Computed values

amorphous InGaZnO4 with 6.9 OH per nm², Zn atom (bonded to 2 C, and to O of the surface) of intact adsorbed ZnMe2, coverage 0.86 per nm² / HSE06 ΔSCF on r2SCAN+rVV10 geometries (remark: not checked against measurements; one small patch, and a learned potential made the glass; the surface is metastable, as it has a lower form) / core-level Zn 2p3/2 binding-energy shift (relative to Zn bonded to 2 C in gaseous ZnMe2) -2.14 eV